First-principles data

a freestanding (110)-oriented rutile TiO₂ (P42/mnm) film 6 cation layers thick ((2×1) slab cell, clean, 2 Sc-for-Ti substitution and 1 V_O per 38 Å² surface unit cell, dopants at the slab centre) was studied in r2SCAN+rVV10 (remark: not checked against measurements), where its average effective coordination number of Sc equals 5.65, its average Sc bond length equals 2.083 angstrom, its average Bader charge of Sc equals 2.12 e, its minimum Sc–Sc separation equals 4.34 angstrom, its shortest Sc–vacancy distance d(Sc–V_O) equals 3.44 angstrom and its mean change in the vectors of bonds distant from the dopant sites equals 0.03 angstrom.